DFT results

compound & space group & functional & result \\
\hline
Mg$_{5}$InAl & C2/c, no. 15 & r2SCAN & interband imaginary permittivity ε″ at 3 eV 5.2; interband imaginary permittivity ε″ at 5 eV 0.94 \\
Sr3P2 & P-3m1 & r²SCAN+rVV10 & cell volume per atom 30 Å³ per atom \\
SrAl$_{2}$SnSi & P3m1, no. 156 & r2SCAN & average Bader charge of Sr 1.38 e; average Bader charge of Al 1.57 e; average Bader charge of Sn -2.11 e; average Bader charge of Si -2.42 e \\
Ba$_{3}$CeHf$_{2}$O$_{9}$ & P$\bar{3}$m1, no. 164 & r2SCAN & ⟨V$_{Bader}$⟩(Ba) 23.3 Å³; ⟨V$_{Bader}$⟩(Ce) 14.8 Å³; ⟨V$_{Bader}$⟩(Hf) 9.8 Å³; ⟨V$_{Bader}$⟩(O) 14.3 Å³ \\
Ba6Zn5In & Cmmm & r2SCAN & perceptual lightness L* 83; CIELAB a* (+ red, − green) -3; b* (CIELAB color) -3; CIELAB chroma C* 4 \\
ScMgTi & P4/nmm, no. 129 & r2SCAN & formation energy from the elements 0.0 eV per atom \\
Ba$_{2}$Ca$_{3}$Al$_{5}$Sn & P$\bar{6}$m2, no. 187 & r2SCAN & formation energy from the elements -0.4 eV per atom \\
La$_{4}$NiCo$_{3}$O$_{12}$ & P$\bar{1}$, no. 2 & r²SCAN+U & cell volume per atom 12 Å³ per atom \\